First-principles data

Compound; Space group; Method; Result
AuIn4; Ccce; r²SCAN; "field gradient Vzz (In) 6.30 ×10²¹ V/m²; field gradient's asymmetry (In) 0.67; quadrupole coupling size (In) 118 MHz; highest NQR line (In) 18.8 MHz"
YbBeF4; No. 14; r²SCAN; volume 12 Å³/atom
beta-PtI2; -; r²SCAN+rVV10; bulk modulus 18 GPa
Rb2K2OAt2; No. 139; r²SCAN+rVV10; "quadrupole coupling size (K) 11.1 MHz; highest NQR line (K) 5.57 MHz; field gradient Vzz (O) -0.87 ×10²¹ V/m²; field gradient's asymmetry (O) 0.00; quadrupole coupling size (O) 0.539 MHz; highest NQR line (O) 0.162 MHz"
Fe14ZnGe; Cmmm; r²SCAN; "resistivity times mean free path along worst axis 16.9 ×10⁻¹⁶ Ω m²; spin polarisation of current 62 %"
K4PaNp3S8; R-3m; r²SCAN+rVV10; "sizes of spin moments (with spin-orbit coupling, Pa) 1.04 μB; sizes of spin moments (with spin-orbit coupling, Np) 3.54 μB; net spin moment (with spin-orbit coupling) 13.53 μB per formula unit"
Sr2AgZn3Si4; No. 115; r²SCAN; "absorption of a small sphere in water (400 to 700 nm) 13 μm²/μm³; absorption of a small sphere in water (700 to 1350 nm) 6.2 μm²/μm³"
K2VTe3O12; No. 166; r²SCAN; sizes of spin moments (with spin-orbit coupling, V) 0.73 μB
Ca4YAu5; No. 123; r²SCAN; "elastic constant (C11) 87.9 GPa; elastic constant (C12) 48.4 GPa; elastic constant (C13) 45.3 GPa; elastic constant (C33) 89.0 GPa; elastic constant (C44) 23.4 GPa; elastic constant (C66) 26.5 GPa"
C14H6CaCuN2O8; No. 14; r²SCAN+rVV10 shifted to the HSE06 gap; "refractive index at long wavelengths 1.78; electronic permittivity 3.18; refractive index at 589 nm 1.83; birefringence at long wavelengths 0.427; birefringence at 589 nm 0.466; Abbe number 25"
K2NaVI6; No. 148; HSE; sizes of the largest moments within atomic spheres (V) 1.98 μB
Ca2IrSn2; C2/m; r²SCAN; mean interband ε2 from 800 to 2500 nm 20
Rb3YSb2Se6; No. 12; r²SCAN+rVV10; "mean Bader basin volume (Rb) 28.3 Å³; mean Bader basin volume (Y) 15.6 Å³; mean Bader basin volume (Sb) 22.6 Å³; mean Bader basin volume (Se) 36.5 Å³"
FrTi2Br7; No. 11; r²SCAN+U+rVV10; "electrons per atom (filled shells, Ti 3d) 2.5; band centre from the valence band top (filled shells, Ti 3d) -1.90 eV; electrons per atom (filled shells, Br 4p) 5.4; band centre from the valence band top (filled shells, Br 4p) -2.35 eV"
CoRuRh6; P4/mmm; r²SCAN; "electrons per atom (filled shells, Co 3d) 7.6; band centre from the Fermi level (filled shells, Co 3d) -2.78 eV; electrons per atom (filled shells, Ru 4d) 7.1; band centre from the Fermi level (filled shells, Ru 4d) -3.18 eV; electrons per atom (filled shells, Rh 4d) 8.2; band centre from the Fermi level (filled shells, Rh 4d) -3.13 eV"
Mg8Pd2In; No. 12; r²SCAN; "quadrupole coupling size (In) 129 MHz; highest NQR line (In) 20.0 MHz"